tetragonal Bi2PdO4 (P4/ncc) | r²SCAN shifted to the HSE06 gap | refractive index at long wavelengths 2.39 | electronic permittivity 5.71 | refractive index at 589 nm 2.53 | birefringence at long wavelengths 0.002 | birefringence at 589 nm 0.049 | onset of direct absorption at 1 per μm 2.54 eV
tetragonal BiAmV2O8 (I-4m2) | r2SCAN | net magnetic moment 0.00 μB/atom
triclinic C17H14Cl2N2O2 (P-1) | r2SCAN | r2SCAN gap without the coupling 1.44 eV
InTe3 (Cmcm) | r²SCAN+rVV10 | plasma frequency 5.81 eV | rms Fermi velocity 11.1 ×10⁵ m/s | resistivity times mean free path 18.6 ×10⁻¹⁶ Ω m² | lowest plasma frequency 1.82 eV | highest plasma frequency 7.18 eV | resistivity times mean free path along best axis 13.1 ×10⁻¹⁶ Ω m²